Calculated properties

| Compound | System | Theory | Remark | E_B(In 3d) − ⟨E_B(In 3d, defect-free film)⟩ [eV] |
|---|---|---|---|---|
| a-InGaZnO4 (cooling rate 270 K/ps) | In atom (neighbours O at 2.12, 2.25, 2.26, 2.28 and 2.30 Å; H at 1.90 Å; nearest metal Ga at 2.99 Å; 1.9 Å from the defect) at interstitial H (charge -1; as H on metal; nearest metals In at 1.9 Å, In at 1.9 Å, Zn at 2.9 Å, Ga at 3.1 Å and Zn at 3.7 Å) | HSE06 ΔSCF on r²SCAN geometries | not checked against measurements; a learned potential made the glass; usually not the lowest form at this charge; without the cell's charged background, about 0.2 eV higher per unit of positive charge | 0.20 |